Computed values

| formula | case | theory | remark | result |
|---|---|---|---|---|
| adsorbed RhH(CO)4 on Rh(111) with preadsorbed O at 10.2 atoms/nm² | surface cell area 1.57 nm² | RPBE//rev-vdW-DF2 | the same calculation in rev-vdW-DF2 missed its lab check on clean surfaces; it may split as it lands | surface binding energy of the adsorbate, Eb (negative if bound) 0.51 eV |
| atomic I adsorbed on Si-terminated TaSi2(10-12) precovered with 11.8 Si per nm² | 1.53 nm² cell | optB88-vdW//rev-vdW-DF2 | the same calculation in rev-vdW-DF2 missed its lab check on clean surfaces | surface binding energy of the adsorbate, Eb (negative if bound) -2.65 eV |
| CF2 on clean NiO(100) | molecularly adsorbed at 0.73 per nm² | RPBE-D3//r2SCAN+rVV10 | not checked against measurements; no Hubbard U | adsorption energy, negative when adsorption is favourable -1.45 eV |
| SiH4 adsorbate on a C54-type TiSi2(111) slab with Si termination and 1.7 preadsorbed C6H6 per nm² | surface cell area 1.82 nm² | rev-vdW-DF2 | this method missed its lab check on clean surfaces; a pose with a barely broken bond is lower; an adsorbed state may be short-lived | surface binding energy of the adsorbate, Eb (negative if bound) -0.25 eV |